Computed values

* NO on Rh(111) with 1.9 preadsorbed MeCp ligands per nm², cell cross-section 1.57 nm^2: rev-vdW-DF2 minimum bond length from adsorbed-species nitrogen to surface rhodium 2.01 Å, d(N–O) in the adsorbate 1.23 Å